Compound, Case, Theory, Remark, Result
V_O with added N near the a-HfO2/a-InGaZn4O7 interface, 0.9 Å into the amorphous InGaZn4O7 from interface 2, HSE06, one site in one model; the defect moves or rebonds away from this site; includes a wider rearrangement of the stack; this method missed its lab check, transition level above valence band of amorphous InGaZn4O7 (+5/+4) 1.25 eV
O-vacancy defect near the interface of an amorphous Al2O3 film on amorphous InGaZn4O7, 0.4 Å into the amorphous Al2O3 from interface 2, r2SCAN, one site in one model; one charge is only metastable; the defect moves or rebonds away from this site; a lower state of another sort isn't counted; an unsure charge correction; a lower structure may be missing; the same calculation in HSE06 missed its lab check, transition level above valence band of amorphous InGaZn4O7 (+2/+1) 4.30 eV; transition level above valence band of amorphous InGaZn4O7 (+2/0) 2.40 eV